{"formula": "corundum (Al2O3)", "case": "calcium-gallium pair (CaAl–GaAl), charge 0, spin 1/2, about C1 symmetry, nucleus: Al with 6 O at 1.84 to 1.95 Å, 1.95 Å from the atom with the most spin", "xc": "DD-PBE0 on HSE06 geometries", "quadrupole coupling constant CQ(²⁷Al) [MHz]": 4.42, "site spin magnetisation (Voronoi-cell integration) [electrons]": 0.002}
{"formula": "wurtzite AlN", "case": "substitutional palladium impurity at the aluminum site (PdAl), charge +2, spin 1/2, about Cs symmetry, nucleus: Al with 4 N at 1.86 to 1.95 Å, 3.21 Å from the atom with the most spin, mean of 2 alike", "xc": "PBEsol on HSE06 geometries", "quadrupole coupling constant CQ(²⁷Al) [MHz]": 6.46, "site spin magnetisation (Voronoi-cell integration) [electrons]": 0.006}
{"formula": "HfZrO4", "sg": "Pc", "case": "Al on Zr's site next to Sc on Hf's site, polar orthorhombic phase, Hf and Zr in alternate (001) planes, charge -1, spin 1/2, about C1 symmetry, nucleus: Al with 6 O at 1.92 to 2.00 Å, part of the defect, 1.94 Å from the atom with the most spin", "xc": "PBEsol on HSE06 geometries", "remark": "this charge is never the stable one", "quadrupole coupling constant CQ(²⁷Al) [MHz]": 3.12, "site spin magnetisation (Voronoi-cell integration) [electrons]": -0.007}
{"formula": "alpha-quartz SiO2", "sg": "P3221", "case": "Al on Si's site next to interstitial Li, charge -1, spin 1/2, about C1 symmetry, nucleus: Al with 4 O at 1.70 to 1.76 Å and 1 Li at 2.56 Å, part of the defect, 5.06 Å from the atom with the most spin", "xc": "DD-PBE0 on HSE06 geometries", "remark": "this charge is never the stable one; the sign means little, as η is near 1", "quadrupole coupling constant CQ(²⁷Al) [MHz]": 7.86}
{"formula": "alpha-quartz GeO2", "case": "aluminum-phosphorus pair (AlGe–PGe), charge +1, spin 1/2, about C1 symmetry, nucleus: Al with 4 O at 1.69 to 1.85 Å, part of the defect, 1.85 Å from the atom with the most spin", "xc": "DFT-HSE06", "remark": "HSE06, which gave the structure, may spread the hole too far; the sign means little, as η is near 1", "quadrupole coupling constant CQ(²⁷Al) [MHz]": -13.3, "asymmetry of the EFG tensor": 0.92}